{"formula": "Be2LiKAs2", "sg": "P-3m1", "xc": "PBEsol", "ΔH_f [eV atom⁻¹]": -0.42}
{"formula": "GaAl4As3Bi2", "sg": "R3m", "xc": "r2SCAN+SOC", "remark": "doubtful: it includes the strain energy of another functional's geometry", "ΔH_f [eV atom⁻¹]": -0.28}
{"formula": "delta-Al3Pd2", "xc": "AM05", "ΔH_f [eV atom⁻¹]": -0.77}
{"formula": "Be3Zn2MgAs3H3", "sg": "R3", "xc": "r2SCAN", "ΔH_f [eV atom⁻¹]": -0.01}
{"formula": "TiCuAl", "sg": "P63/mmc", "xc": "LDA", "ΔH_f [eV atom⁻¹]": -0.33}
{"formula": "OsZrSi", "sg": "P-62m", "xc": "PBEsol", "ΔH_f [eV atom⁻¹]": -0.88}
{"formula": "Cd4SSe2Te", "sg": "R3m", "xc": "optB88-vdW", "remark": "doubtful: it includes the strain energy of another functional's geometry", "ΔH_f [eV atom⁻¹]": -0.56}
{"formula": "Zr3PtSSe7", "sg": "P3m1", "xc": "LDA", "ΔH_f [eV atom⁻¹]": -1.17}
{"formula": "AuCsF4", "sg": "Immm", "xc": "SevenNet-0 (machine-learned potential)", "ΔH_f [eV atom⁻¹]": -1.74}
{"formula": "TlNi5", "sg": "Cmmm", "xc": "PBEsol", "ΔH_f [eV atom⁻¹]": 0.15}
{"formula": "CdSrRb2Cl6", "sg": "Fm-3m", "xc": "MACE-MPA-0 (machine-learned potential)", "ΔH_f [eV atom⁻¹]": -1.96}
{"formula": "kesterite ZnCu2GeSe4", "xc": "PET-OMat-S (machine-learned potential)", "ΔH_f [eV atom⁻¹]": -0.36}